Computed values

OH adsorbed on Ir(111), with a quarter layer of O in fcc hollows (2×2) (coverage 0.98 per nm², intact) was studied in vdW-DF2, where its d_min(O_ads-Ir_surf) equals 2.01 angstrom.